Relaxed structures from a DFT study of SiH2I2 adsorbed on amorphous Al2O3 with 7.2 F per nm²

They can include metastable forms and reference structures, such as a clean host or a free molecule. Learned potentials proposed many of the starting structures, and made any amorphous part.

A slab (Al36F8H8I2O53Si), relaxed in r2SCAN+rVV10 with the first 52 atoms held:
108
Lattice="10.3634 0 0 -0.0736 10.699 0 0 0 32" pbc="T T F"
H 0.559 4.656 5
H 9.607 0.713 5.199
H 5.632 10.403 5.731
O 0.467 5.129 5.829
O 9.748 10.666 5.761
H 9.216 6.821 6.071
O 5.081 10.394 6.52
H 5.85 3.325 6.611
H 1.074 0.032 6.696
O 8.667 6.339 6.703
O 9.895 2.857 6.856
O 7.309 9.059 6.923
O 7.394 1.112 7.008
O 5.21 2.731 7.013
O 2.407 3.369 7.13
Al 9.449 4.684 7.081
Al 1.776 5.05 7.104
O 2.843 6.349 7.106
Al 8.641 10.293 7.097
O 1.708 0.529 7.281
Al 1.059 2.227 7.485
Al 5.694 1.061 7.626
O 7.882 4.029 7.639
O 9.609 8.793 7.656
Al 8.473 2.212 7.85
Al 5.698 9.097 7.78
Al 8.071 7.673 7.858
O 3.776 9.044 8.201
Al 3.864 3.176 8.336
O 0.419 4.942 8.326
O 9.387 0.712 8.424
Al 3.141 7.388 8.432
O 4.031 1.361 8.509
O 6.329 7.542 8.528
Al 2.936 10.63 8.5
O 5.972 10.427 8.972
Al 6.879 4.149 9.114
O 0.801 2.328 9.245
O 5.134 4.168 9.174
Al 10.305 8.272 9.16
O 1.593 7.613 9.329
O 9.011 7.104 9.36
O 7.605 2.534 9.503
O 2.728 4.054 9.619
Al 0.226 0.58 9.739
O 4.096 6.629 9.674
Al 0.954 4.024 9.782
O 1.936 10.629 9.955
O 7.274 5.504 10.122
Al 5.875 6.843 10.183
O 9.971 9.604 10.252
Al 4.009 4.947 10.604
Al 8.878 5.945 10.706
Al 5.895 10.089 10.682
O 10.069 4.607 10.889
Al 8.136 1.835 11.039
Al 1.982 7.243 11.04
O 9.816 1.268 11.228
O 6.343 8.375 11.21
O 7.027 0.549 11.47
O 2.474 5.635 11.518
O 5.215 5.71 11.642
O 0.299 7.431 11.655
Al 2.603 10.421 11.687
O 4.465 10.548 11.665
Al 10.07 9.136 11.904
O 2.765 8.528 11.979
O 8.062 3.236 12.104
O 2.308 1.42 12.33
O 5.249 2.473 12.296
O 8.612 5.896 12.532
O 0.898 10.178 12.587
Al 9.561 4.271 12.706
Al 0.457 1.198 12.751
Al 5.759 0.686 12.942
F 0.439 3.003 12.927
O 8.837 8.505 12.947
Al 3.636 2.324 13.026
Al 7.05 8.479 12.959
Al 6.657 3.155 13.195
Al 2.264 5.229 13.255
Al 5.124 5.934 13.379
Al 9.967 6.958 13.358
O 3.26 3.895 13.508
O 0.553 5.427 13.477
Al 2.757 8.141 13.723
O 6.604 9.989 13.685
O 6.479 7.04 13.795
O 3.464 6.524 13.852
O 9.532 1.174 14.049
O 6.172 4.631 13.999
F 4.284 1.051 14.067
O 6.842 1.672 14.085
F 1.056 7.873 14.155
Al 7.668 5.639 14.271
O 8.713 4.08 14.385
F 3.412 9.328 14.637
Al 7.937 0.377 14.654
F 8.991 6.719 14.862
Al 9.412 2.63 15.145
F 8.279 9.88 15.735
F 0.501 2.99 15.855
F 8.312 1.797 16.159
H 6.03 2.821 16.264
I 6.96 5.787 17.145
I 3.228 4.132 17.153
Si 5.598 3.708 17.352
H 5.916 3.199 18.698

A slab (Al36F8H8I2O53Si), relaxed in r2SCAN+rVV10 with the first 52 atoms held:
108
Lattice="10.3634 0 0 -0.0736 10.699 0 0 0 32" pbc="T T F"
H 0.559 4.656 5
H 9.607 0.713 5.199
H 5.632 10.403 5.731
O 0.467 5.129 5.829
O 9.748 10.666 5.761
H 9.216 6.821 6.071
O 5.081 10.394 6.52
H 5.85 3.325 6.611
H 1.074 0.032 6.696
O 8.667 6.339 6.703
O 9.895 2.857 6.856
O 7.309 9.059 6.923
O 7.394 1.112 7.008
O 5.21 2.731 7.013
O 2.407 3.369 7.13
Al 9.449 4.684 7.081
Al 1.776 5.05 7.104
O 2.843 6.349 7.106
Al 8.641 10.293 7.097
O 1.708 0.529 7.281
Al 1.059 2.227 7.485
Al 5.694 1.061 7.626
O 7.882 4.029 7.639
O 9.609 8.793 7.656
Al 8.473 2.212 7.85
Al 5.698 9.097 7.78
Al 8.071 7.673 7.858
O 3.776 9.044 8.201
Al 3.864 3.176 8.336
O 0.419 4.942 8.326
O 9.387 0.712 8.424
Al 3.141 7.388 8.432
O 4.031 1.361 8.509
O 6.329 7.542 8.528
Al 2.936 10.63 8.5
O 5.972 10.427 8.972
Al 6.879 4.149 9.114
O 0.801 2.328 9.245
O 5.134 4.168 9.174
Al 10.305 8.272 9.16
O 1.593 7.613 9.329
O 9.011 7.104 9.36
O 7.605 2.534 9.503
O 2.728 4.054 9.619
Al 0.226 0.58 9.739
O 4.096 6.629 9.674
Al 0.954 4.024 9.782
O 1.936 10.629 9.955
O 7.274 5.504 10.122
Al 5.875 6.843 10.183
O 9.971 9.604 10.252
Al 4.009 4.947 10.604
Al 8.878 5.947 10.706
Al 5.895 10.089 10.682
O 10.069 4.612 10.886
Al 8.136 1.837 11.039
Al 1.982 7.233 11.04
O 9.814 1.268 11.225
O 6.344 8.375 11.214
O 7.02 0.555 11.469
O 2.48 5.625 11.53
O 5.212 5.717 11.646
O 0.3 7.428 11.654
Al 2.604 10.423 11.688
O 4.464 10.543 11.665
Al 10.074 9.136 11.903
O 2.763 8.523 11.974
O 8.057 3.241 12.098
O 2.311 1.423 12.333
O 5.226 2.485 12.293
O 8.61 5.897 12.532
O 0.9 10.18 12.584
Al 0.461 1.205 12.744
Al 9.563 4.271 12.703
Al 5.752 0.689 12.938
F 0.45 3.012 12.9
O 8.838 8.504 12.943
Al 7.053 8.483 12.965
Al 3.626 2.331 13.051
Al 6.644 3.159 13.181
Al 2.263 5.224 13.271
Al 5.13 5.947 13.384
Al 9.962 6.958 13.358
O 0.552 5.433 13.477
O 3.238 3.886 13.578
Al 2.742 8.141 13.716
O 6.606 9.995 13.688
O 6.484 7.049 13.815
O 3.465 6.531 13.86
O 9.533 1.192 14.03
O 6.179 4.638 13.982
F 4.286 1.043 14.068
O 6.834 1.68 14.069
F 1.044 7.874 14.157
Al 7.675 5.632 14.268
O 8.727 4.08 14.382
Al 7.941 0.402 14.645
F 3.343 9.365 14.621
F 8.983 6.722 14.867
Al 9.421 2.631 15.144
F 8.364 9.88 15.673
F 0.516 2.961 15.847
F 8.299 1.776 16.128
I 6.962 5.374 17.147
I 5.34 9.031 17.172
H 8.5 8.201 17.422
Si 7.214 7.726 17.95
H 7.18 7.59 19.419

A slab (Al36F8H8I2O53Si), relaxed in r2SCAN+rVV10 with the first 52 atoms held:
108
Lattice="10.3634 0 0 -0.0736 10.699 0 0 0 32" pbc="T T F"
H 0.559 4.656 5
H 9.607 0.713 5.199
H 5.632 10.403 5.731
O 0.467 5.129 5.829
O 9.748 10.666 5.761
H 9.216 6.821 6.071
O 5.081 10.394 6.52
H 5.85 3.325 6.611
H 1.074 0.032 6.696
O 8.667 6.339 6.703
O 9.895 2.857 6.856
O 7.309 9.059 6.923
O 7.394 1.112 7.008
O 5.21 2.731 7.013
O 2.407 3.369 7.13
Al 9.449 4.684 7.081
Al 1.776 5.05 7.104
O 2.843 6.349 7.106
Al 8.641 10.293 7.097
O 1.708 0.529 7.281
Al 1.059 2.227 7.485
Al 5.694 1.061 7.626
O 7.882 4.029 7.639
O 9.609 8.793 7.656
Al 8.473 2.212 7.85
Al 5.698 9.097 7.78
Al 8.071 7.673 7.858
O 3.776 9.044 8.201
Al 3.864 3.176 8.336
O 0.419 4.942 8.326
O 9.387 0.712 8.424
Al 3.141 7.388 8.432
O 4.031 1.361 8.509
O 6.329 7.542 8.528
Al 2.936 10.63 8.5
O 5.972 10.427 8.972
Al 6.879 4.149 9.114
O 0.801 2.328 9.245
O 5.134 4.168 9.174
Al 10.305 8.272 9.16
O 1.593 7.613 9.329
O 9.011 7.104 9.36
O 7.605 2.534 9.503
O 2.728 4.054 9.619
Al 0.226 0.58 9.739
O 4.096 6.629 9.674
Al 0.954 4.024 9.782
O 1.936 10.629 9.955
O 7.274 5.504 10.122
Al 5.875 6.843 10.183
O 9.971 9.604 10.252
Al 4.009 4.947 10.604
Al 8.879 5.943 10.705
Al 5.892 10.094 10.682
O 10.069 4.607 10.89
Al 8.134 1.839 11.043
Al 1.986 7.237 11.041
O 9.813 1.266 11.229
O 6.344 8.379 11.208
O 7.018 0.558 11.471
O 2.481 5.627 11.528
O 5.216 5.714 11.639
O 0.302 7.431 11.655
Al 2.602 10.425 11.688
O 4.461 10.549 11.661
Al 10.075 9.137 11.903
O 2.765 8.525 11.976
O 8.057 3.238 12.112
O 2.302 1.425 12.333
O 5.226 2.487 12.297
O 8.614 5.9 12.53
O 0.9 10.178 12.59
Al 9.56 4.275 12.711
Al 0.451 1.196 12.755
Al 5.748 0.69 12.94
F 0.428 3.001 12.932
O 8.841 8.512 12.948
Al 3.622 2.33 13.048
Al 7.055 8.49 12.95
Al 6.641 3.16 13.193
Al 2.267 5.226 13.27
Al 5.134 5.942 13.374
Al 9.973 6.961 13.355
O 0.555 5.432 13.475
O 3.237 3.885 13.573
Al 2.765 8.14 13.721
O 6.598 9.993 13.687
O 3.475 6.524 13.85
O 6.484 7.054 13.796
O 6.184 4.645 13.986
F 4.277 1.042 14.064
O 9.521 1.164 14.052
O 6.822 1.68 14.08
F 1.065 7.878 14.158
Al 7.676 5.647 14.265
O 8.724 4.092 14.397
F 3.456 9.337 14.597
Al 7.917 0.405 14.674
F 8.997 6.729 14.855
Al 9.423 2.632 15.143
F 0.526 2.957 15.83
F 8.182 9.908 15.792
H 5.832 8.578 15.894
F 8.296 1.811 16.141
I 6.906 5.774 17.157
Si 5.677 7.948 17.21
I 3.33 7.481 17.652
H 6.252 8.694 18.342

A slab (Al36F8H8I2O53Si), relaxed in r2SCAN+rVV10 with the first 52 atoms held:
108
Lattice="10.3634 0 0 -0.0736 10.699 0 0 0 32" pbc="T T F"
H 0.559 4.656 5
H 9.607 0.713 5.199
H 5.632 10.403 5.731
O 0.467 5.129 5.829
O 9.748 10.666 5.761
H 9.216 6.821 6.071
O 5.081 10.394 6.52
H 5.85 3.325 6.611
H 1.074 0.032 6.696
O 8.667 6.339 6.703
O 9.895 2.857 6.856
O 7.309 9.059 6.923
O 7.394 1.112 7.008
O 5.21 2.731 7.013
O 2.407 3.369 7.13
Al 9.449 4.684 7.081
Al 1.776 5.05 7.104
O 2.843 6.349 7.106
Al 8.641 10.293 7.097
O 1.708 0.529 7.281
Al 1.059 2.227 7.485
Al 5.694 1.061 7.626
O 7.882 4.029 7.639
O 9.609 8.793 7.656
Al 8.473 2.212 7.85
Al 5.698 9.097 7.78
Al 8.071 7.673 7.858
O 3.776 9.044 8.201
Al 3.864 3.176 8.336
O 0.419 4.942 8.326
O 9.387 0.712 8.424
Al 3.141 7.388 8.432
O 4.031 1.361 8.509
O 6.329 7.542 8.528
Al 2.936 10.63 8.5
O 5.972 10.427 8.972
Al 6.879 4.149 9.114
O 0.801 2.328 9.245
O 5.134 4.168 9.174
Al 10.305 8.272 9.16
O 1.593 7.613 9.329
O 9.011 7.104 9.36
O 7.605 2.534 9.503
O 2.728 4.054 9.619
Al 0.226 0.58 9.739
O 4.096 6.629 9.674
Al 0.954 4.024 9.782
O 1.936 10.629 9.955
O 7.274 5.504 10.122
Al 5.875 6.843 10.183
O 9.971 9.604 10.252
Al 4.009 4.947 10.604
Al 8.88 5.944 10.7
Al 5.894 10.091 10.683
O 10.069 4.609 10.886
Al 8.134 1.835 11.041
Al 1.981 7.24 11.042
O 9.814 1.268 11.226
O 6.344 8.376 11.211
O 7.023 0.551 11.473
O 2.474 5.63 11.524
O 5.212 5.712 11.644
O 0.298 7.43 11.658
Al 2.603 10.422 11.689
O 4.463 10.546 11.665
Al 10.069 9.136 11.904
O 2.762 8.526 11.98
O 8.059 3.238 12.104
O 2.309 1.42 12.333
O 5.237 2.479 12.297
O 8.615 5.896 12.523
O 0.897 10.178 12.586
Al 0.458 1.2 12.748
Al 9.569 4.266 12.7
Al 5.754 0.686 12.946
F 0.45 3.008 12.907
O 8.836 8.502 12.949
Al 3.631 2.328 13.039
Al 7.049 8.487 12.964
Al 6.649 3.152 13.195
Al 2.26 5.228 13.263
Al 5.117 5.935 13.381
Al 9.968 6.964 13.368
O 3.249 3.894 13.54
O 0.55 5.432 13.477
Al 2.749 8.145 13.726
O 6.598 9.992 13.694
O 6.482 7.039 13.788
O 3.458 6.529 13.854
O 9.532 1.185 14.037
O 6.185 4.64 13.985
F 4.281 1.048 14.068
O 6.834 1.674 14.082
Al 7.681 5.638 14.193
F 1.047 7.875 14.163
O 8.723 4.085 14.381
F 3.378 9.356 14.626
Al 7.938 0.4 14.666
F 8.962 6.705 14.865
Al 9.427 2.635 15.141
F 8.3 9.888 15.722
F 0.536 2.975 15.816
F 8.312 1.799 16.139
H 7.199 5.539 16.246
I 4.431 4.173 17.099
I 5.461 8.069 17.148
Si 6.217 5.791 17.356
H 6.946 5.569 18.618
